DFT results

According to r2SCAN, AlNaSe2 in I-42d has a mass density of 3.30 g cm⁻³ and a cohesion energy of 3.66 eV/atom.
At the r2SCAN level, CaPdSb in Pnma shows a mass density of 6.56 g cm⁻³, an energy above the convex hull of competing phases of -55 meV per atom, a cohesion energy of 3.92 eV/atom and a DOS at the Fermi level of 0.46 per eV per atom.
At the r2SCAN level, ClO3Rb in R3m shows a mass density of 3.24 g cm⁻³, an energy above the convex hull of competing phases of 97 meV per atom and a cohesion energy of 2.92 eV/atom. In the lab, ClO3Rb (R3m) shows a density of 3.19 g/cm³ (hexagonal).
At the r2SCAN level, O2Rb2 in Immm shows a mass density of 3.81 g cm⁻³, an energy above the convex hull of competing phases of -96 meV per atom and a cohesion energy of 2.92 eV/atom. Experimentally, it has a density of 3.802 g/cm³ (X-ray density).
According to r2SCAN, LiRh2Sb in P6_3/mmc has a mass density of 8.81 g cm⁻³, an energy above the convex hull of competing phases of 286 meV per atom, a cohesion energy of 4.06 eV/atom and a DOS at the Fermi level of 0.78 per eV per atom.
At the r2SCAN level, Au2KRb in R-3m shows a mass density of 5.47 g cm⁻³ and a cohesion energy of 2.35 eV/atom.
According to r2SCAN, AuBa2F2P in P6_3/mmc has a mass density of 6.54 g cm⁻³, an energy above the convex hull of competing phases of 36 meV per atom and a cohesion energy of 4.68 eV/atom.
At the r2SCAN+rVV10 level, BeLiP in P4/nmm shows a mass density of 2.00 g cm⁻³, an energy above the convex hull of competing phases of -129 meV per atom and a cohesion energy of 3.69 eV/atom. In experiments on BeLiP (P4/nmm), the density is 1.98 g/cm³ (anti-PbFCl type).
According to r2SCAN, Ba3N4Tl2 in Pnna has a mass density of 7.58 g cm⁻³, an energy above the convex hull of competing phases of 534 meV per atom and a cohesion energy of 3.36 eV/atom.
According to r2SCAN, Cu3Sr4Zn in P-6m2 has a mass density of 3.94 g cm⁻³ and a cohesion energy of 2.65 eV/atom.
At the PBEsol level, GeO4Si in I-4 shows a mass density of 2.96 g cm⁻³.
According to PBEsol, BiNb6Sn in Pm-3 has a mass density of 9.96 g cm⁻³ and a DOS at the Fermi level of 1.27 per eV per atom.